PbCd5Se2S3Te (Cm)
functional: PBE
remark: doubtful: it includes the strain energy of another functional's geometry
E_mix (ref. PbCd5Se5Te and PbCd5S5Te, both Cm): 6.725 meV per atom